Q: What does DD-PBE0 give for interstitial Cl in amorphous In-Ga-Zn oxide (In:Ga:Zn = 1:3:6) (at a site where it rests at charge -1 as a chloride ion, with Cl bonded to Zn at 2.28 Å, Zn at 2.34 Å, Fermi level at the conduction band minimum, against ½Cl2) (remark: a learned potential made the glass; not checked against measurements; one site in one model)?
A: The formation energy of the defect in the -1 charge state is -1.39 eV.